Formula; Space group; Case; Theory; Remark; Change in hafnium 4f binding energy from its perfect-crystal value [eV]
monoclinic HfO2; P21/c, #14; complex of an O interstitial and Sn on the Hf site (O_i–Sn_Hf), charge +2, atom: Hf with 8 O at 2.04 to 2.26 Å, 2.3 Å from the defect; PBEsol ΔSCF on r2SCAN geometries; "such values missed their lab check, which had only other elements; the frozen core may make Hf's shifts 10 to 20% too large"; 0.64